{"formula": "PdAl", "sg": "P213", "case": "Al on Pd's site paired with one Pd vacancy", "xc": "r²SCAN", "remark": "not checked against measurements", "pair binding energy for Pd vacancy and Al on Pd's site (positive means attraction) [eV]": 0.09}
{"formula": "Re on Hf's site beside a vacancy of S in free-standing monolayer 1T-HfS2", "xc": "r2SCAN+rVV10", "remark": "not checked against measurements", "pair binding energy for neutral pair from neutral constituents (positive means attraction) [eV]": 0.84}
{"formula": "substitutional N on one Se site with an adjacent Se vacancy on the opposite side of free-standing monolayer 2H-MoSe₂", "xc": "rev-vdW-DF2", "remark": "not checked against measurements", "pair binding energy for neutral pair from neutral constituents (positive means attraction) [eV]": 0.88}
{"formula": "Cu3Al", "sg": "Pmmn", "case": "Al vacancy, with the a axis shorter than b", "xc": "GGA-PBEsol", "remark": "not checked against measurements; its lowest form is Cu vacancy plus Cu on Al's site", "pair binding energy for Cu vacancy and Cu on Al's site (positive means attraction) [eV]": 0.01}
{"formula": "Ru₂Si", "sg": "Pnma, No. 62", "case": "Si_Ru–V_Ru defect complex", "xc": "RPBE", "remark": "not checked against measurements", "pair binding energy for Ru vacancy and Si on Ru's site (positive means attraction) [eV]": 0.22}
{"formula": "substitutional N on one S site with an adjacent S vacancy on the opposite side of free-standing monolayer 2H-WS₂", "xc": "rev-vdW-DF2", "remark": "not checked against measurements", "pair binding energy for neutral pair from neutral constituents (positive means attraction) [eV]": 0.35}
{"formula": "ZrAl", "sg": "Cmcm, No. 63", "case": "Al_Zr–V_Zr defect complex", "xc": "RPBE", "remark": "not checked against measurements; its lowest form is Al vacancy plus 2 × Al on Zr's site", "pair binding energy for Al vacancy and 2 × Al on Zr's site (positive means attraction) [eV]": 0.79}
{"formula": "vacancy of Se beside a vacancy of Se across the layer in free-standing monolayer 2H-WSe2", "xc": "HSE", "remark": "not checked against measurements", "pair binding energy for neutral pair from neutral constituents (positive means attraction) [eV]": 0.47}
{"formula": "Co_Mo+V_S defect complex in free-standing 2H-MoS₂ single layer", "xc": "rev-vdW-DF2", "remark": "not checked against measurements", "pair binding energy for neutral pair from neutral constituents (positive means attraction) [eV]": 1.92}
{"formula": "Cu", "sg": "Fm3̄m, No. 225", "case": "bound pair of Cu vacancies", "xc": "GGA-PBEsol", "remark": "not checked against measurements", "pair binding energy for 2 × Cu vacancy (positive means attraction) [eV]": 0.05}
{"formula": "Ti₅Si₃", "sg": "P6₃/mcm, No. 193", "case": "Ti_Si–V_Si defect complex", "xc": "RPBE", "remark": "not checked against measurements", "pair binding energy for Si vacancy and Ti on Si's site (positive means attraction) [eV]": 0.29}
{"formula": "freestanding 2H-phase WTe₂ monolayer with two neighboring Te vacancies in the same Te plane", "xc": "rev-vdW-DF2", "remark": "not checked against measurements", "pair binding energy for neutral pair from neutral constituents (positive means attraction) [eV]": 0.07}